Calculated properties

single W adatom on W(110) with 25% of the surface-layer atoms replaced by Bi / r2SCAN+rVV10 (remark: not checked against measurements; the adatom is metastable, as it's lower once it enters or rearranges the surface; it may sink or react before it hops; the added element's arrangement is assumed) / E_exch, barrier for swapping with a top-layer atom: 0.706 eV
bixbyite diindium trioxide (Ia3̄), point defect Fe_In, charge +1, spin 2, on the In site with 6 O at a mean 2.19 Å, about C2 symmetry, nucleus: Fe with 6 O at 1.87 to 2.15 Å, part of the defect and with the most spin / HSE06 (remark: transition-metal guests' couplings missed their lab check; the orbital term is left out, and may be large) / isotropic ⁵⁷Fe hyperfine coupling constant A_iso: -14.8 MHz / axial component T of the ⁵⁷Fe hyperfine tensor (A∥ = a_iso + 2T): 2.50 MHz
the gas-phase dissociative electron attachment e⁻ + RhCl(PF3) → RhCl + PF3⁻ / CCSD(T)//ωB97X-D3(BJ) (remark: not checked against measurements; a ground state's spin is unsure) / minimum energy thermochemically required for the reaction at 0 K: 2.35 eV
CH₂NH₂(a) → CH₂NH(a) + H(a) on the Mo(111) facet / harmonic transition-state theory on r2SCAN+rVV10//rev-vdW-DF2 (remark: the same calculation in rev-vdW-DF2 missed its lab check on barriers) / base-10 logarithm of the forward reaction rate constant in s⁻¹ at 200 °C: 5.3 / base-10 logarithm of the forward reaction rate constant in s⁻¹ at 300 °C: 6.7 / base-10 logarithm of the forward reaction rate constant in s⁻¹ at 400 °C: 7.7 / log10 of the reverse rate constant in s⁻¹ at 300 °C, per site at unit coverages: -0.1
amorphous SiO₂ with a methylated surface, used as a model of SiOCH, having 2.8 Si-CH₃ and 1.4 OH per square nanometer, reaction O-H* + Ru(EtCp)2 → O-Ru(EtCp)* + EtCpH (Ru(EtCp)2 = bis(ethylcyclopentadienyl)ruthenium) at a full inhibitor layer of HCOOH (bound by HCOOH + OH* → CHO2* + H2O; 1.4 per nm²), less one molecule per cell,, surface cell area 1.45 nm² / optB88-vdW//r2SCAN+rVV10 (remark: not checked against measurements; one patch of a glass that a learned potential made; the slab may have a lower form) / saddle-point energy relative to the isolated reactants: 1.45 eV / activation energy E_a referenced to the adsorbed state: 2.33 eV / shift of the transition-state energy by the inhibitor, inhibited less uninhibited surface, each at its best site: 0.64 eV / ΔE_rxn (separated reactants → adsorbed products): 0.67 eV / ΔE, separated reactants → separated products: 2.13 eV
bare Ru(0001), reaction RuO4 → RuO3* + O* at a full inhibitor layer of bis(dimethylamino)dimethylsilane (bound by SiMe2(NMe2)2 → SiC6H17N2* + ½ H2; 1.9 per nm²), 1.57 nm² cell / optB88-vdW//r2SCAN+rVV10 (remark: not checked against measurements; from a constrained structure, not a true saddle; the inhibitors move aside, over an unknown barrier) / saddle-point energy relative to the isolated reactants: -3.72 eV / shift of the transition-state energy by the inhibitor, inhibited less uninhibited surface, each at its best site: 0.85 eV
gas-phase reaction [AlH2(OH)]2 → 2 AlH2(OH) / r2SCAN-D4//PBE0-D3(BJ) (remark: not checked against measurements) / ΔH_298K of dissociation: 237.1 kJ/mol
gas-phase dissociation SiMe3F → SiMe3 + F / ωB97M-V//ωB97X-D3(BJ) (remark: not checked against measurements) / bond dissociation energy at 0 K: 6.93 eV